First-principles data

- Al5GaN6 in P31m, No. 157, carbon substitutional on nitrogen (site 2 of 3), 16.7% C doping: PBE+D3(BJ) net spin moment of the cell 1 μB, largest spin moment on one atom 0.414 μB
- MoSTe in P-3m1, No. 164, neutral tellurium-on-molybdenum antisite, +3% biaxial strain in the (0001) plane of the ordered structure, 24-atom supercell: AM05 (remark: doubtful) net spin moment of the cell 0.240 μB, largest spin moment on one atom 0.043 μB
- epsilon-indium(II) selenide, neutral indium vacancy defect (site 2 of 2), 32 atoms per supercell: PBE+D3(BJ) (remark: doubtful: the moment doesn't fit the electron count, so bands are partly filled on this k-mesh) net spin moment of the cell 0.554 μB, largest spin moment on one atom 0.029 μB
- ordered Ge0.5Si2.5N4 in Pm, No. 6, bismuth substitutional on silicon (site 5 of 5), 1 of 15 replaced: DFT-PBE net spin moment of the cell 1 μB, largest spin moment on one atom 0.153 μB
- cristobalite-type BPO4 in I-4, neutral P vacancy, 30-atom cell: DFT-r2SCAN net spin moment of the cell 1 μB, largest spin moment on one atom 0.171 μB
- TaVO5 in Pnma, No. 62, tin substitutional on tantalum, 1 of 4 replaced: DFT-PBEsol (remark: doubtful: the moment doesn't fit the electron count, so bands are partly filled on this k-mesh) net spin moment of the cell 0.840 μB, largest spin moment on one atom 0.178 μB
- ScGaO3 in R3c, No. 161, cadmium substitutional on gallium, 1 of 8 replaced: DFT (LDA) net spin moment of the cell 1 μB, largest spin moment on one atom 0.110 μB
- SrTiO3 in Pm, Fe substituting for Ti, 1 in 6: DFT-PBE (remark: doubtful) net spin moment of the cell 2 μB, largest spin moment on one atom 1.709 μB